[LAK + Boltzmann transport with a constant relaxation time] LuPdGe in Imm2, r2SCAN structure, axes a < c < b (remark: the same calculation in r2SCAN missed its lab check on Hall coefficients for a constant mean free path; so anisotropic that a polycrystal's value can lie far from the mean): ordinary weak-field Hall coefficient at 295 K (negative if electron-like) (field along a) = 6.20 ×10⁻¹⁰ m³/C, ordinary weak-field Hall coefficient at 295 K (negative if electron-like) (field along b) = 13.6 ×10⁻¹⁰ m³/C, ordinary weak-field Hall coefficient at 295 K (negative if electron-like) (field along c) = 8.35 ×10⁻¹⁰ m³/C, ordinary weak-field Hall coefficient at 295 K (negative if electron-like) (averaged over directions) = 9.39 ×10⁻¹⁰ m³/C